Calculated properties

HSE06 predicts that SrPt2As (I-42d) has an electronic DOS in a window of about ±0.2 eV centered on the Fermi energy of 0.186 states/eV per atom.